| formula | space group | functional | remark | heat of formation [eV atom⁻¹] |
|---|---|---|---|---|
| LiCuBr2 | Pmn21 | GGA-PBEsol | - | -0.99 |
| PdNiGeSi | Pm | r²SCAN | - | -0.40 |
| Sr2HfZrO6 | Amm2 | r²SCAN | - | -3.58 |
| Mg2N2O7 | C2/m | GGA-PBEsol | - | -0.98 |
| Mg2Sn3O5 | Imm2 | SevenNet-0 (machine-learned potential) | - | -1.73 |
| ordered In0.6Al0.4As | Imm2 | GGA-PBE | doubtful: it includes the strain energy of another functional's geometry | -0.32 |
| Ta2CrC3 | C2/m | GGA-PBEsol | - | -0.39 |
| Au2AgInSn4 | P2/m | LDA | doubtful: it includes the strain energy of another functional's geometry | -0.08 |